1. NbSi2 [P6222], B hopping between interstitial positions, highest saddle on the diffusion path lying in the (001) plane, nearest neighbours of B: 2 Si, 1 Nb, host Si displaced from lattice positions: DFT (r2SCAN) shortest B-Si distance 1.89 Å, shortest B-Nb distance 2.21 Å, distance of B from the nearest ideal Si site (a vacated one) 0.79 Å, length of B's hop 2.41 Å
2. GaAl3P4 [P-43m], Cr on Al's site, an ordered alloy: DFT (r2SCAN) distance from the Cr atom to its nearest neighbour, P (charge +1) 2.32 Å, displacement of the Cr atom from the lattice site (charge +1) 0.02 Å, distance from the Cr atom to its nearest neighbour, P (charge 0) 2.37 Å, displacement of the Cr atom from the lattice site (charge 0) 0.08 Å, distance from the Cr atom to its nearest neighbour, P (charge -1) 2.40 Å, displacement of the Cr atom from the lattice site (charge -1) 0.01 Å
3. zinc-blende InP [F-43m], C-on-P substitution paired with H at an interstitial site, charge 0, atom: P with 4 In at 2.50 to 2.59 Å, 3.6 Å from the defect: HSE06 ΔSCF on r²SCAN geometries (remark: such values missed their lab check, which had only other elements; one k-point can split like atoms by about 0.3 eV) core-level P 2p binding-energy shift (relative to the perfect crystal) 0.21 eV
4. amorphous GaZnO_x (Ga/Zn = 5/1), Ga atom (bonded to 4 O at 1.82 to 1.87 Å) (the lower in coupling of 2 such), quenched structure 5, no defects: DFT (r2SCAN) (remark: such values missed their lab check; a learned potential made the glass) quadrupole coupling C_Q of ⁷¹Ga 10.3 MHz, field-gradient asymmetry η 0.45
5. bixbyite In2O3 [Ia-3], Mg on In's site, on the In site with 6 O neighbours at a mean 2.19 Å, net spin 1 μB at charge 0 and 0 μB at charge -1, in a metastable form at charge -1: DD-r²SCAN (remark: the same atoms are lower as another defect) mass-weighted displacement ΔQ between the charge states (0/-1) 3.04 amu^½ Å, largest displacement of an atom between the charge states (0/-1) 0.29 Å
6. O vacancy decorated with 2 F atoms in the interfacial region of Si4O5N2 on Si(001), 1.5 Å from interface 1 on the amorphous Si4O5N2 side: hybrid DFT (HSE06) (remark: one site in one model; not checked against measurements) binding energy (positive if bound) relative to 2 free F atoms (charge 0 before and after) 9.89 eV, binding energy (positive if bound) relative to 2 free F atoms (Fermi level at the VBM of Si) 9.89 eV, binding energy (positive if bound) relative to 2 free F atoms (Fermi level at mid-gap of Si) 9.89 eV, binding energy (positive if bound) relative to 2 free F atoms (Fermi level at the CBM of Si) 9.89 eV
7. alpha-quartz SiO2 [P3221], Hf on Si's site next to interstitial Cu, charge 0, spin 1/2, about C1 symmetry, nucleus: O with 1 Si at 1.59 Å and 1 Hf at 1.98 Å, 2.64 Å from the atom with the most spin: PBEsol on HSE06 geometries (remark: this charge is never the stable one) isotropic ¹⁷O hyperfine coupling a -35.0 MHz, axial ¹⁷O hyperfine coupling b (A∥ = a + 2b) -13.8 MHz, quadrupole coupling eQVzz/h of ¹⁷O -2.40 MHz, net spin on the atom (in its Voronoi cell) 0.102 electrons
8. amorphous InGaZnO4 (a-InGaZnO4), In atom (bonded to 5 O; to 6 O without the defect; 2.41 Å from the defect) at an O vacancy holding one H (charge -1; as H on metal; the missing O was bonded to 1 In, 2 Ga and 1 Zn; nearest metals Ga at 1.5 Å, Zn at 1.7 Å, In at 2.4 Å, Ga at 2.5 Å and Ga at 2.9 Å): DFT (r2SCAN) (remark: not checked against measurements; a learned potential made the glass; it may ionize in a larger cell; metals trap two of the electrons, and in HSE06 such forms are almost never as stable as charge +1; without the cell's charged background, about 0.2 eV higher per unit of positive charge; with the core hole its sign may differ) initial-state In 1s binding-energy shift (relative to its element's mean in the defect-free film) 0.04 eV, initial-state In 1s binding-energy shift (relative to the same atom without the defect) 0.29 eV
9. amorphous Ga2O3 (a-Ga2O3), O atom (bonded to 3 Ga; 3.00 Å from the defect) at an O vacancy (charge 0; the missing O was bonded to 3 Ga; nearest metals Ga at 1.4 Å, Ga at 1.6 Å, Ga at 2.3 Å, Ga at 3.1 Å and Ga at 3.6 Å): DFT (r2SCAN) (remark: not checked against measurements; a learned potential made the glass; with the core hole its sign may differ) initial-state O 1s binding-energy shift (relative to its element's mean in the defect-free film) -0.23 eV, initial-state O 1s binding-energy shift (relative to the same atom without the defect) -0.09 eV
10. H/Ge(001)-(2×1), H-covered everywhere but the reaction site, reaction Sb(CH3)3(g) → Sb(CH3)2* + CH3* (dissociative adsorption) at the two atoms of one dimer (bare Ge and bare Ge), surface cell area 2.56 nm²: HSE06-D3(BJ)//r²SCAN+rVV10 with a ωB97M-V cluster correction (remark: not checked against measurements) adsorption energy before reaction (negative if bound) -1.58 eV
11. clean Si(001)-2×1, band of the Ge-H stretch of GeH bonded to three Si (one mode per cell) at the reacting site after the step H2O(g) → OH* + H* (at the two atoms of one dimer (bare Si and bare Ge)), 2.4 nm² cell: DFT (PBEsol) (remark: the product may have lower forms) harmonic wavenumber 2012 cm-1
12. the reaction Rh(hfac)(CO)2(g) + 9/4 N2H4(g) → Rh(s) + CO2(g) + 4 HCN(g) + 2 CO(g) + 1/4 N2(g) + 6 HF(g), hfac: hexafluoroacetylacetonate: optB88-vdW//rev-vdW-DF2 (remark: this method missed its lab check, putting depositions too far uphill) electronic reaction energy 2.10 eV, reaction free energy with each gas at 1 bar (200 °C) -6.00 eV, reaction free energy with each gas at 1 bar (300 °C) -7.51 eV, reaction free energy with each gas at 1 bar (400 °C) -9.02 eV
13. aqueous cleavage of the Si-Si bond of SiH(OSiH3)2-SiH3 (a cluster model of silicon's native oxide) by F⁻ with NH4⁺, 3 extra explicit H2O, [preassociated etchant] = 1 M, associative mechanism: PBE0-D3(BJ)/SMD//B3LYP-D4 (remark: this method missed its lab check; B3LYP-D4 and ωB97M-V disagree, so the saddle may be misplaced) Gibbs energy barrier at 25 °C (largest rise from the reactants or any minimum reached first) 62.1 kJ/mol, log10 of the Eyring rate per bond in s⁻¹ (25 °C, 1 mol/L of preassociated etchant) 1.9
14. MgO [Fm-3m], Ag on Mg's site, charge -1, atom: O with 5 Mg at 1.95 to 2.10 Å and 1 Ag at 2.31 Å, 2.3 Å from the defect: DFT (r2SCAN) Bader charge of O (ground state) -1.60 e, change in the Bader charge of O (from the perfect crystal) 0.07 e
15. BH3* decomposition to BH2* and H* on the (110) face of molybdenum carrying 2.3 acetylacetonate groups per square nanometer, 1.75 nm² cell, acac: acetylacetonate: r²SCAN+rVV10//rev-vdW-DF2 (remark: not checked against measurements; the layer rearranges into a higher form than its reference, and a lower one may exist; the layer has a lower arrangement that the search missed) reaction energy (each species adsorbed separately) -0.21 eV
16. β-Si3N4(10-10) (NH2: 4.5 nm⁻², NH: 4.5 nm⁻²), those unreacted N-H bonds that were held in place (1 per cell) around the step N-H* + HfCl4 → N-HfCl3* + HCl, 1.3 nm² supercell: finite-field PBEsol (remark: not checked against measurements; each bond is taken as a local mode) summed infrared intensity of their stretches (before the step, field normal to the surface) 3 km/mol